Computed values

formula  space group  case  theory  remark  substitution energy [eV]
rhombohedral In₂Al₃P₄As  R3m, rhombohedral  magnesium atom occupying an indium lattice site (next to 4 P), 1 in 8  DFT (r2SCAN)  -  0.31
ZrSnSSe3  P3m1  Sb substituting for Sn, 1 in 4  LAK  doubtful: it includes the strain energy of another functional's geometry  0.91
triclinic AgFeGa₄Se₈  P1, triclinic  arsenic atom occupying a selenium lattice site (site 2 of 4), 1 in 16  DFT (PBE)  -  0.97
face-centered cubic zinc metal  -  bismuth on a lattice site, 1 in 27  DFT (PBEsol)  -  1.25
tetragonal ordered Hf₀.₅Ti₀.₅O₂  I-4m2, tetragonal  indium atom occupying a hafnium lattice site, 1 in 5  PET-OMat-S+D3(BJ) (machine-learned potential)  -  7.57
orthorhombic diniobium pentoxide (Nb₂O₅)  Pbam, orthorhombic  nitrogen atom occupying an oxygen lattice site (site 3 of 3), 1 in 20  DFT (PBE)  doubtful: it includes the strain energy of another functional's geometry  4.61
CsCl-type LaHg  Pm-3m, cubic  scandium atom occupying a lanthanum lattice site, 1 in 16  rSCAN  doubtful: it includes the strain energy of another functional's geometry  0.53
orthorhombic SrHfSb₄  Aem2, orthorhombic  tungsten atom occupying a hafnium lattice site, 1 in 4  DFT (PBE)  doubtful  2.94